ωB97M-V//ωB97X-D3(BJ) run on gas-phase dissociation SiBr(NMe2)2 → Si(NMe2)2 + Br (remark: not checked against measurements) finished: bond dissociation energy at 0 K = 2.06 eV
ωB97M-V//ωB97X-D3(BJ) run on gaseous SnMeF3, name: trifluoro(methyl)tin (remark: not checked against measurements) finished: vertical ionization energy = 12.62 eV, adiabatic ionization energy = 11.53 eV, vertical electron affinity = 0.16 eV, adiabatic electron affinity = 1.34 eV, anion vertical detachment energy = 3.08 eV